Computed values

| Formula | System | Theory | Remark | Result |
|---|---|---|---|---|
| (111)-oriented CoSi₂ with a bare surface ending in the atomic planes Si, Co, Si | surface Si atom (bonded to 2 Co and Si, and to 2 O of the adsorbate; 1.3 Å below the adsorbate-free surface's top heavy atom) beside reacted O3 (split into 2 × O (on Si) and O (on Co and Si)), coverage 0.91 per nm² | PBEsol ΔSCF on r²SCAN+rVV10 geometries | its lab check passed, but had no case like this; other products may be lower | binding energy E_b of the silicon 2p3/2 level with respect to the Fermi energy after calibration to one experimental line 100.80 eV; binding energy offset of the silicon 2p3/2 photoemission peak from the substrate's own peak 1.22 eV |
| bare β-Si3N4(0001) | surface Si atom (bonded to 3 N, and to S of the adsorbate; 0.3 Å below the adsorbate-free surface's top heavy atom) beside intact adsorbed EtSH, coverage 0.67 per nm² | r²SCAN ΔSCF on r²SCAN+rVV10 geometries | its lab check passed, but had no case like this; the surface is metastable, as it has a lower form; at best metastable, as a reacted form is lower | Si 2p3/2 core-electron binding energy (CEBE) from the adsorbate-free substrate's vacuum level on a scale anchored to one measured line 106.87 eV; binding energy offset of the silicon 2p3/2 photoemission peak from the substrate's own peak 0.06 eV; initial-state term of ΔE_B(Si 2p3/2) relative to the substrate line 0.16 eV; final-state term of ΔE_B(Si 2p3/2) relative to the substrate peak -0.10 eV |
| Cl-terminated Si(100)-(2×1) (one Cl per dimer atom) | surface Si atom (bonded to 3 Si, and to C of the adsorbate; 1.9 Å below the adsorbate-free surface's top heavy atom) beside reacted GaEt3 (split into C4H10ClGa (with Cl from the slab, with no bond to the surface) and C2H5 (on Si)), coverage 0.85 per nm² | r²SCAN ΔSCF on r²SCAN+rVV10 geometries | its lab check passed, but had no case like this; other products may be lower | Si 2p3/2 core-electron binding energy (CEBE) from the adsorbate-free substrate's vacuum level on a scale anchored to one measured line 104.94 eV; binding energy offset of the silicon 2p3/2 photoemission peak from the substrate's own peak 0.02 eV; initial-state term of ΔE_B(Si 2p3/2) relative to the substrate line -0.21 eV; final-state term of ΔE_B(Si 2p3/2) relative to the substrate peak 0.23 eV |
| bare (010) surface of NiSi (space group Pnma, b < a and b < c) | surface Si atom (bonded to 4 Ni and Si; level with the surface's top heavy atom; one of 4 alike) | PBEsol ΔSCF on r²SCAN+rVV10 geometries | its lab check passed, but had no case like this; the thin slab distorts; the surface is metastable, as it has a lower form | binding energy E_b of the silicon 2p3/2 level with respect to the Fermi energy after calibration to one experimental line 99.27 eV; binding energy offset of the silicon 2p3/2 photoemission peak from the substrate's own peak -0.49 eV |
| F/a-SiO₂ at 4.1 F atoms nm⁻² | surface Si atom (bonded to 3 O, and to O of the adsorbate; 3.3 Å below the adsorbate-free surface's top heavy atom) beside reacted acetone (inserted into a surface Si-O bond), coverage 0.69 per nm² | PBEsol ΔSCF on r²SCAN+rVV10 geometries | its lab check passed, but had no case like this; one small patch, and a learned potential made the glass; the surface is metastable, as it has a lower form; other products may be lower | Si 2p3/2 core-electron binding energy (CEBE) from the adsorbate-free substrate's vacuum level on a scale anchored to one measured line 108.88 eV; binding energy offset of the silicon 2p3/2 photoemission peak from the substrate's own peak -0.37 eV |
| bare C54-TiSi2(001) | surface Si atom (bonded to 2 Si and 4 Ti, and to C of the adsorbate; level with the adsorbate-free surface's top heavy atom) beside intact adsorbed acetic acid, coverage 0.64 per nm² | PBEsol ΔSCF on r²SCAN+rVV10 geometries | its lab check passed, but had no case like this; the thin slab distorts; the surface is metastable, as it has a lower form | binding energy E_b of the silicon 2p3/2 level with respect to the Fermi energy after calibration to one experimental line 99.44 eV; binding energy offset of the silicon 2p3/2 photoemission peak from the substrate's own peak 0.29 eV |